Calculated properties

Crystal	Space group	Functional	Bulk modulus [GPa]
HfPd2Ga	Fm-3m	DFT (PBEsol)	175
Mg3ZnS4	P-43m	DFT (PBEsol)	63
CaCl2 (calcium chloride)	Fm-3m	DFT (PBEsol)	44
Li2MgPb	Fm-3m	DFT-LDA	35